Computed values

We ran one-shot HSE06 on r2SCAN+rVV10 orbitals and geometries on a free-standing (001) film of 4 cation layers cut from tetragonal (P42/nmc) HfO2 (indexed on a 3.6 × 3.6 × 5.2 Å cell, with 2 × (O replaced by 2 F) on each face per 25 Å² cell) (remark: not checked against measurements; the film left that phase as it relaxed, and what it became depends on the search; the k-mesh can miss a band edge) and found that its E_vac − E_VBM averaged over both surfaces is 9.36 eV, its mean of the top- and bottom-surface EAs is 2.79 eV and its calculated VBM–CBM gap (counting any surface states) is 6.57 eV.

We ran HSE06 on r2SCAN+rVV10 geometries on a polar o-phase (Pca21) Hf0.5Zr0.5O2 (101) film with 4 layers of metal ions and vacuum on both sides (polarization along c, alternating Hf and Zr planes, 1 F⁻ adsorbed on the positive surface and as many O replaced by F on the negative surface per 37 Å² cell) (remark: this method missed its lab check; the k-mesh can miss a band edge) and found that its ionization energy (IE) from the bulk VBM at the face with positive polarization charge is 7.94 eV and its ionization energy (IE) from the bulk VBM at the face with negative polarization charge is 8.90 eV.

We ran HSE06 on r2SCAN+rVV10 geometries on an m-ZrO2 (001) slab in vacuum (P21/c, 8 cation layers) (relaxed in-plane lattice parameters, as-cut surface areas, clean surfaces) (remark: not checked against measurements; the k-mesh can miss a band edge) and found that its E_vac − E_VBM averaged over both surfaces is 8.45 eV, its mean of the top- and bottom-surface EAs is 3.14 eV and its calculated VBM–CBM gap (counting any surface states) is 5.31 eV.